Compound & Case & Functional & Remark & Result \\
\hline
Si–N bond rupture upon H$_{2}$SO$_{4}$ attack on the silicon nitride model compound Si(NH$_{2}$)$_{3}$-N(SiH$_{3}$)$_{2}$ in aqueous media & 3 additional explicit water molecules, 1 M preassociated etchant, associative pathway & ωB97M-V/SMD//B3LYP-D4 & this method missed its lab check & ΔG(TS4) vs. separated reactants (Si-O formation, 25 °C) -55.4 kJ/mol; Gibbs free energy change from the separated reactants to the fourth intermediate (an adduct) at 25 °C -128.1 kJ/mol; ΔG‡ of TS5 measured from the separated reactants (2 H transfers, 25 °C) -44.8 kJ/mol; G(fifth intermediate, adduct) − G(separated reactants) at 25 °C -60.7 kJ/mol; free-energy change at 25 °C on going from the separated reactants to the sixth transition state (cleavage of the Si-N bond) -55.1 kJ/mol; relative free energy of the product complex (PC) at 25 °C, with the sum of the isolated reactants set to zero -116.2 kJ/mol \\
the aqueous cleavage of the Si-N bond of Si(OH)3-NHCH3 (a cluster model of SiCN) by OH⁻ & 3 further explicit waters, etchant at 1 mol/L, associative path & DLPNO-CCSD(T)/CBS//B3LYP-D4 plus ωB97M-V/SMD solvation & this method missed its lab check & ΔG(isolated reactants → Si–N cleavage TS4) at 25 °C -12.2 kJ/mol; relative free energy of the product complex (PC) at 25 °C, with the sum of the isolated reactants set to zero -57.3 kJ/mol \\
the aqueous cleavage of the Si-N bond of Si(NH2)3-NHBH2 (a cluster model of SiBN) by HF with H3O⁺ & 3 further explicit waters, etchant at 1 mol/L, its parts already together, associative path & LC-ωPBE-D3(BJ)/SMD//B3LYP-D4 & this method missed its lab check & ΔG(TS4) vs. separated reactants (Si-F formation, 25 °C) -83.4 kJ/mol; Gibbs free energy change from the separated reactants to the fourth intermediate (an adduct) at 25 °C -167.5 kJ/mol; Gibbs energy of the fifth transition state relative to the separated reactants (Si-N breaks and 2 H transfers, 25 °C) -49.7 kJ/mol; relative free energy of the product complex (PC) at 25 °C, with the sum of the isolated reactants set to zero -163.3 kJ/mol \\
the aqueous cleavage of the Si-N bond of Si(NH2)2F-N(SiH3)2 (a cluster model of silicon nitride) by water (helped by H3PO4) & 3 further explicit waters, etchant at 1 mol/L, associative path & ωB97M-V/C-PCM//B3LYP-D4 & this method missed its lab check & ΔG(TS4) vs. separated reactants (Si-O formation, 25 °C) -22.1 kJ/mol; Gibbs free energy change from the separated reactants to the fourth intermediate (an adduct) at 25 °C -38.2 kJ/mol; G(fifth intermediate, adduct) − G(separated reactants) at 25 °C -44.0 kJ/mol; Gibbs energy of the sixth transition state relative to the separated reactants (H transfer, 25 °C) -15.1 kJ/mol; relative free energy ΔG of the adduct intermediate Int6 at 25 °C with the separated reactants taken as zero -36.0 kJ/mol; Gibbs energy of the seventh transition state relative to the separated reactants (Si-N breaks, 25 °C) -25.7 kJ/mol \\
rupture of the Si–N linkage upon OH⁻ attack on Si(OH)$_{2}$F–NHSiH$_{3}$ (a molecular model of silicon nitride) in aqueous media & 3 added explicit waters, c(etchant) = 1 mol/L, along the associative path & ωB97M-V/SMD//B3LYP-D4 & this method missed its lab check & ΔG(isolated reactants → Si–N cleavage TS4) at 25 °C -2.5 kJ/mol; relative free energy of the product complex (PC) at 25 °C, with the sum of the isolated reactants set to zero -49.5 kJ/mol \\
aqueous cleavage of the Si-N bond of Si(NH2)2F-NHSiH3 (a cluster model of silicon nitride) by water (helped by acetic acid) & 3 added explicit waters, c(etchant) = 1 mol/L, along the associative path & ωB97M-V/C-PCM//B3LYP-D4 & this method missed its lab check & ΔG(isolated reactants → Si–N cleavage TS4) at 25 °C 5.9 kJ/mol; relative free energy of the product complex (PC) at 25 °C, with the sum of the isolated reactants set to zero -70.3 kJ/mol \\
Ti–O bond cleavage in Ti(OH)$_{3}$-OTi(OH)$_{3}$ (a cluster model of TiO$_{2}$) by H$_{3}$PO$_{4}$ in aqueous solution & 3 additional explicit waters, etchant concentration 1 mol/L, via initial coordination of the entering group to the metal & LC-ωPBE-D3(BJ)/SMD//B3LYP-D4 & this method missed its lab check; in ωB97M-V/SMD it lies below a neighboring minimum, so is no barrier from that side; includes the metal's uptake of water; the metal may hold too few waters; forms with a further bridge, which can be much lower, were left out & ΔG(isolated reactants → Ti–O cleavage TS4) at 25 °C 6.1 kJ/mol \\
the aqueous cleavage of the Si-N bond of Si(NHSiH3)2(NH2)-NHSiH3 (a cluster model of silicon nitride) by HF2⁻ & 3 further explicit waters, etchant at 1 mol/L, associative path & ωB97M-V/SMD//B3LYP-D4 & this method missed its lab check & ΔG(isolated reactants → Si–N cleavage TS4) at 25 °C 14.1 kJ/mol; relative free energy of the product complex (PC) at 25 °C, with the sum of the isolated reactants set to zero -42.7 kJ/mol \\
the aqueous cleavage of the Si-N bond of Si(NH2)3-NHSi(OH)3 (a cluster model of silicon nitride) by water (helped by H3PO4) & 3 further explicit waters, etchant at 1 mol/L, associative path & ωB97M-V/C-PCM//B3LYP-D4 & this method missed its lab check & ΔG(TS4) vs. separated reactants (Si-O formation, 25 °C) -19.3 kJ/mol; Gibbs free energy change from the separated reactants to the fourth intermediate (an adduct) at 25 °C -52.9 kJ/mol; ΔG‡ of TS5 measured from the separated reactants (2 H transfers, 25 °C) -42.5 kJ/mol; G(fifth intermediate, adduct) − G(separated reactants) at 25 °C -94.9 kJ/mol; free-energy change at 25 °C on going from the separated reactants to the sixth transition state (cleavage of the Si-O bond) -16.8 kJ/mol; relative free energy ΔG of the adduct intermediate Int6 at 25 °C with the separated reactants taken as zero -50.3 kJ/mol \\
the aqueous cleavage of the Si-N bond of Si(NH2)(OH)2-NHSiH3 (a cluster model of silicon nitride) by acid hydrolysis with H3O⁺ & 3 further explicit waters, etchant at 1 mol/L, associative path & DLPNO-CCSD(T)/CBS//B3LYP-D4 plus ωB97M-V/SMD solvation & this method missed its lab check & ΔG(isolated reactants → Si–N cleavage TS4) at 25 °C -25.5 kJ/mol; relative free energy of the product complex (PC) at 25 °C, with the sum of the isolated reactants set to zero -54.4 kJ/mol \\
aqueous cleavage of the Si-N bond of Si(SiH3)(NH2)2-NHSiH3 (a cluster model of silicon-rich nitride) by water (helped by H3PO4) & 3 added explicit waters, c(etchant) = 1 mol/L, along the associative path & ωB97M-V/SMD//B3LYP-D4 & this method missed its lab check; in ωB97M-V/SMD it lies below a neighboring minimum, so is no barrier from that side & TS4 Gibbs energy ΔG referenced to the separate reactants at 25 °C (transfer of hydrogen) -23.1 kJ/mol \\
the aqueous cleavage of the Si-O bond of Si(OH)3-OSn(OH)3 (a cluster model of a silicate of Sn) by water (helped by H3PO4) & 3 further explicit waters, etchant at 1 mol/L, associative path & r2SCAN-D4/SMD//B3LYP-D4 & this method missed its lab check; includes the metal's uptake of water; the metal may hold too few waters; forms with a further bridge, which can be much lower, were left out & ΔG(isolated reactants → Si–O cleavage TS4) at 25 °C -1.7 kJ/mol; relative free energy of the product complex (PC) at 25 °C, with the sum of the isolated reactants set to zero -66.6 kJ/mol \\
aqueous cleavage of the Hf-O bond of Hf(OH)3-OZr(OH)3 (a cluster model of doped or mixed HfO2) by H3PO4 & 3 additional explicit waters, etchant concentration 1 mol/L, via initial coordination of the entering group to the metal & r2SCAN-D4/SMD//B3LYP-D4 & this method missed its lab check; in ωB97M-V/SMD it lies below a neighboring minimum, so is no barrier from that side; includes the metal's uptake of water; the metal may hold too few waters; forms with a further bridge, which can be much lower, were left out & G$_{rel}$ of the 4th TS (2 hydrogen transfers, 25 °C, zero at separated reactants) -104.3 kJ/mol; G$_{rel}$ of the 5th TS (Hf-O bond scission, T = 25 °C, referenced to separated reactants) -83.9 kJ/mol \\
Ge-N cleavage by aqueous OH⁻ etchant on surface-oxidized Ge nitride (surface cluster model Ge(OH)$_{3}$-NHGe(OH)$_{3}$) & 3 added explicit waters, c(etchant) = 1 mol/L, along the associative path & r2SCAN-D4/SMD//B3LYP-D4 & this method missed its lab check; in ωB97M-V/SMD it lies below a neighboring minimum, so is no barrier from that side & ΔG(isolated reactants → Ge–N cleavage TS4) at 25 °C -18.2 kJ/mol \\
Si–N bond rupture upon H$_{3}$PO$_{4}$ attack on the silicon nitride model compound Si(NH$_{2}$)$_{2}$F-N(SiH$_{3}$)$_{2}$ in aqueous media & 3 added explicit waters, c(etchant) = 1 mol/L, along the associative path & LC-ωPBE-D3(BJ)/SMD//B3LYP-D4 & this method missed its lab check; in ωB97M-V/SMD it lies below a neighboring minimum, so is no barrier from that side & TS4 Gibbs energy ΔG referenced to the separate reactants at 25 °C (transfer of hydrogen) -79.8 kJ/mol \\
aqueous-phase peracetic acid oxidation of the Ge-Si bond in a Ge(OH)$_{3}$-SiH$_{3}$ cluster representing SiGe & multistep oxidation in 1 M etchant with 3 extra explicit solvent waters & r2SCAN-D4/SMD//B3LYP-D4 & this method missed its lab check & Gibbs energy of the fourth transition state relative to the separated reactants (Ge-O forms, O-O breaks and H transfer, 25 °C) 5.3 kJ/mol; relative free energy of the product complex (PC) at 25 °C, with the sum of the isolated reactants set to zero -423.8 kJ/mol \\